Within r²SCAN, CoRh3 (space group P63/mmc) is found to have an average Bader volume of Co of 10.1 Å³ and an average Bader volume of Rh of 14.3 Å³.

Within r²SCAN, the La-Rh-Ga compound LaRhGa4 (space group Pmma, #51) is found to have an average Bader volume of La of 22.4 Å³, an average Bader volume of Rh of 19.8 Å³ and an average Bader volume of Ga of 17.8 Å³.

Within r²SCAN, HfZn11Al (space group C2/m) is found to have an average Bader volume of Hf of 16.9 Å³, an average Bader volume of Zn of 14.9 Å³ and an average Bader volume of Al of 9.7 Å³.

the Y-Ni-Al compound Y2Ni4Al5 (space group Fmmm, #69) was studied in r²SCAN, where its average Bader volume of Y equals 15.7 Å³, its average Bader volume of Ni equals 23.4 Å³ and its average Bader volume of Al equals 10.7 Å³.

Within r²SCAN, the Fe-Rh-Ga compound FeRhGa2 (space group P4/mmm, #123) is found to have an average Bader volume of Fe of 12.5 Å³, an average Bader volume of Rh of 16.1 Å³ and an average Bader volume of Ga of 12.1 Å³.

Within r²SCAN, magnesium gallium phosphide (MgGa2P2) (space group P63/mmc, #194) is found to have an average Bader volume of Mg of 6.2 Å³, an average Bader volume of Ga of 17.0 Å³ and an average Bader volume of P of 27.9 Å³.

rubidium thallium uranium iodide (RbTl2UI6) (space group R3, #146) was studied in r2SCAN+U, where its average Bader volume of Rb equals 30.9 Å³, its average Bader volume of Tl equals 35.3 Å³, its average Bader volume of U equals 24.7 Å³ and its average Bader volume of I equals 56.3 Å³.

Within r²SCAN, barium gold gallium antimonide (Ba2Au3Ga4Sb) (space group P-4m2, #115) is found to have an average Bader volume of Ba of 25.9 Å³, an average Bader volume of Au of 27.8 Å³, an average Bader volume of Ga of 18.2 Å³ and an average Bader volume of Sb of 28.6 Å³.

Within r2SCAN+rVV10, cesium rhenium bromide (Cs2ReBr6) (space group Fm-3m, #225) is found to have an average Bader volume of Cs of 36.2 Å³, an average Bader volume of Re of 14.9 Å³ and an average Bader volume of Br of 35.4 Å³.

magnesium aluminum silicide (Mg17Al11Si) (space group Cm, #8) was studied in r²SCAN, where its average Bader volume of Mg equals 8.3 Å³, its average Bader volume of Al equals 35.3 Å³ and its average Bader volume of Si equals 38.2 Å³.

Within r²SCAN, spinel Al2CdSe4 is found to have an average Bader volume of Cd of 21.7 Å³, an average Bader volume of Al of 5.7 Å³ and an average Bader volume of Se of 31.8 Å³.

the Rh-Ir-Cu compound Rh12Ir3Cu (space group P4/mmm, #123) was studied in r²SCAN, where its average Bader volume of Rh equals 13.6 Å³, its average Bader volume of Ir equals 15.2 Å³ and its average Bader volume of Cu equals 10.6 Å³.

Nb2K4Si8O23 (space group P-1, #2) was studied in r²SCAN, where its average Bader volume of K equals 21.2 Å³, its average Bader volume of Nb equals 9.1 Å³, its average Bader volume of Si equals 2.8 Å³ and its average Bader volume of O equals 17.5 Å³.

Within r²SCAN, the Sr-Ni-Cu compound Sr3Ni4Cu4 (space group I-43m, #217) is found to have an average Bader volume of Sr of 19.0 Å³, an average Bader volume of Ni of 15.6 Å³ and an average Bader volume of Cu of 20.5 Å³.

Within r²SCAN, radium vanadium sulfide (RaVS3) (space group Cmc21, #36) is found to have an average Bader volume of Ra of 30.2 Å³, an average Bader volume of V of 9.2 Å³ and an average Bader volume of S of 27.4 Å³.

Rh2NbIn (space group P4/mmm) was studied in r²SCAN, where its average Bader volume of Rh equals 17.9 Å³, its average Bader volume of Nb equals 13.4 Å³ and its average Bader volume of In equals 15.2 Å³.

Y4SiS3 (space group Pm-3m, #221) was studied in r²SCAN, where its average Bader volume of Y equals 15.5 Å³, its average Bader volume of Si equals 32.5 Å³ and its average Bader volume of S equals 27.6 Å³.

Within r²SCAN, Ti2FeRhSb2 (space group R3m) is found to have an average Bader volume of Ti of 11.4 Å³, an average Bader volume of Fe of 15.7 Å³, an average Bader volume of Rh of 21.4 Å³ and an average Bader volume of Sb of 25.4 Å³.

Within r²SCAN, Tl2GeF6 (space group P-3m1) is found to have an average Bader volume of Tl of 26.9 Å³, an average Bader volume of Ge of 5.5 Å³ and an average Bader volume of F of 13.9 Å³.

Within r²SCAN, the Rh-Pd-Ag-In compound RhPd2AgIn4 (space group R-3m, #166) is found to have an average Bader volume of Rh of 19.0 Å³, an average Bader volume of Pd of 18.9 Å³, an average Bader volume of Ag of 18.2 Å³ and an average Bader volume of In of 16.7 Å³.

Within r2SCAN+rVV10, Ba(OH)I·4H2O (space group P-1) is found to have an average Bader volume of Ba of 23.9 Å³, an average Bader volume of O of 17.4 Å³, an average Bader volume of H of 2.3 Å³ and an average Bader volume of I of 53.0 Å³.

Within r²SCAN, MgAg8Sn2 (space group C2/m) is found to have an average Bader volume of Mg of 6.3 Å³, an average Bader volume of Ag of 19.5 Å³ and an average Bader volume of Sn of 21.2 Å³.

C13H14N2O2S (space group P21) was studied in r2SCAN+rVV10, where its average Bader volume of C equals 10.7 Å³, its average Bader volume of H equals 6.3 Å³, its average Bader volume of O equals 19.2 Å³, its average Bader volume of N equals 13.1 Å³ and its average Bader volume of S equals 6.9 Å³.

Within r²SCAN, the Y-Zr-Zn compound YZr2Zn (space group Immm, #71) is found to have an average Bader volume of Y of 17.9 Å³, an average Bader volume of Zr of 24.6 Å³ and an average Bader volume of Zn of 25.0 Å³.

the La-Ag-Al compound La2AgAl (space group P4/mmm, #123) was studied in r²SCAN, where its average Bader volume of La equals 25.4 Å³, its average Bader volume of Ag equals 29.6 Å³ and its average Bader volume of Al equals 30.1 Å³.

the Pd-Au-In compound PdAu8In2 (space group C2/m, #12) was studied in r²SCAN, where its average Bader volume of Pd equals 15.8 Å³, its average Bader volume of Au equals 18.9 Å³ and its average Bader volume of In equals 15.7 Å³.

Within r2SCAN+rVV10, the Y-Au-Bi compound YAuBi2 (space group I4/mmm, #139) is found to have an average Bader volume of Y of 16.9 Å³, an average Bader volume of Au of 23.9 Å³ and an average Bader volume of Bi of 31.3 Å³.

Within r²SCAN, Mg2(Se2O5)(SeO3) (space group P-1) is found to have an average Bader volume of Mg of 4.9 Å³, an average Bader volume of Se of 14.6 Å³ and an average Bader volume of O of 14.5 Å³.

SrSeF6 (space group R-3m, #166) was studied in r²SCAN, where its average Bader volume of Sr equals 16.9 Å³, its average Bader volume of Se equals 9.5 Å³ and its average Bader volume of F equals 13.6 Å³.

barium strontium technetium oxide (BaSrTcO4) (space group I4mm, #107) was studied in r²SCAN, where its average Bader volume of Ba equals 22.2 Å³, its average Bader volume of Sr equals 17.1 Å³, its average Bader volume of Tc equals 10.2 Å³ and its average Bader volume of O equals 13.4 Å³.

Within r2SCAN+rVV10, cesium lanthanum zinc chloride (CsLaZn2Cl8) (space group R-3, #148) is found to have an average Bader volume of Cs of 37.4 Å³, an average Bader volume of La of 20.9 Å³, an average Bader volume of Zn of 12.6 Å³ and an average Bader volume of Cl of 31.8 Å³.

La8SnBi4Te3 (space group R-3m) was studied in r2SCAN+rVV10, where its average Bader volume of La equals 25.1 Å³, its average Bader volume of Sn equals 45.9 Å³, its average Bader volume of Bi equals 46.5 Å³ and its average Bader volume of Te equals 44.3 Å³.